Computed values

Calculations on a (111)-oriented surface of Cu3Au-type MnNi<sub>3</sub> (8.1 Å slab) with DFT-PBE yield a density of electronic states g(E) within roughly 0.2 eV on either side of the Fermi level of 1.138 states/eV per atom, a spin polarization ratio near the Fermi energy of -15.37 % and a largest on-site spin moment of 3.531 Bohr magnetons.
Calculations on Li<sub>2</sub>TaNbO<sub>6</sub> [#38] with DFT-PBE (remark: doubtful) yield an electron effective mass of 2.75 mₑ.
With HSE03, we obtain for TiVP<sub>4</sub>O<sub>14</sub> [#1] a total magnetic moment per atom of 0.05 μB per atom.
Calculations on Au [#225] with WC yield a density of electronic states g(E) within roughly 0.2 eV on either side of the Fermi level of 0.287 states/eV per atom and an average band velocity magnitude at E<sub>F</sub> of 13.30 10⁵ m/s.
Calculations on the (110) surface of W2Mo5 [C2/m] (8.7 Å film) with SevenNet-l3i5 (machine-learned potential) yield a surface energy per unit area of 3.22 J/m2.
With DFT-PBEsol, we obtain for neutral Cl on the N site in Cu<sub>4</sub>BN<sub>2</sub>Cl [#123] (periodic cell with 32 atoms) (remark: doubtful: the result may have an error that comes from the set-up or the analysis) a mean outward relaxation of the nearest neighbours around the defect of 0.335 Å.
With DFT-r2SCAN, we obtain for BN [#187] an electron effective mass of 0.79 mₑ.
With DFT-PBE, we obtain for a neutral vacant Be site (site 3 of 3) in Be<sub>10</sub>HfZr [#191] (periodic cell with 36 atoms) a density of electronic states g(E) within roughly 0.4 eV on either side of the Fermi level of 0.300 states/eV per atom.